Simulation summary

At the HSE06 level, ZnNiY₂ (space group No. 38) shows an electronic density of states near the Fermi level (within about 0.2 eV) of 0.704 states/eV per atom and an average Fermi velocity of 3.453 10⁵ m/s.
According to vdW-DF2, GeSi₇ (space group No. 146) has an electronic density of states near the Fermi level (within about 0.2 eV) of 0.034 states/eV per atom.
At the r²SCAN level, Sc₂PN (space group No. 123) (at p = 1.5 GPa) shows an electronic density of states near the Fermi level (within about 0.2 eV) of 0.060 states/eV per atom.
At the TPSS level, nickel germanide (space group No. 59) shows an electronic density of states near the Fermi level (within about 0.2 eV) of 0.322 states/eV per atom and an average Fermi velocity of 5.956 10⁵ m/s.
According to r2SCAN-L, PdAu2In (space group I-4m2) has an electronic density of states near the Fermi level (within about 0.2 eV) of 0.389 states/eV per atom, an average Fermi velocity of 8.920 10⁵ m/s and a structural energy difference relative to the P4/mmm form of 5.52 meV/atom.
At the OFR2 level, AlZnAgSc (space group No. 216) (biaxial ε∥ = +1%, (001) plane) (remark: doubtful: the average over energy may be far from the value at the Fermi level itself, and can even change the other way) shows an electronic density of states near the Fermi level (within about 0.2 eV) of 0.298 states/eV per atom.
At the HSE06 level, D019 Co₃W (space group No. 194) (biaxially strained by +3% in the (101̄0) plane, cell otherwise fixed) (remark: doubtful: this method may have relaxed the cell to another structure than the given one) shows an electronic density of states near the Fermi level (within about 0.2 eV) of 0.362 states/eV per atom, a spin polarization near the Fermi level of 28.19 %, a highest spin magnetic moment among all atomic sites of 2.120 μB, an E_strain of -172.1 meV/atom and an average in-plane stress (σxx + σyy)/2 (tensile > 0) of -10.10 GPa.
According to HSE06, SnGe₂C (space group No. 160) (biaxially strained by +2% in the (0001) plane, cell otherwise fixed) has an electronic density of states near the Fermi level (within about 0.2 eV) of 0.026 states/eV per atom.
At the HSE06 level, HfNbInC (space group P-3m1) shows an electronic density of states near the Fermi level (within about 0.2 eV) of 0.194 states/eV per atom.
At the r²SCAN level, Ag2In (space group Cmcm) (+0.75% biaxial strain in the (001) plane) shows an electronic density of states near the Fermi level (within about 0.2 eV) of 0.260 states/eV per atom, an E_strain of 0.776 meV/atom and an average in-plane stress (σxx + σyy)/2 (tensile > 0) of 0.851 GPa.
According to r²SCAN, VCr2 (space group I4/mmm) has an electronic density of states near the Fermi level (within about 0.2 eV) of 0.478 states/eV per atom, an average Fermi velocity of 5.473 10⁵ m/s, a polycrystalline shear modulus in the Voigt-Reuss-Hill approximation of 105.8 GPa, a Young's modulus E in the Hill approximation of 278.9 GPa, a C11 of 484.3 GPa and a C12 of 141.0 GPa.
At the TPSS level, SnGe₅C₂ (space group No. 160) (biaxially strained by +1.5% in the (0001) plane, cell otherwise fixed) shows an electronic density of states near the Fermi level (within about 0.2 eV) of 0.093 states/eV per atom.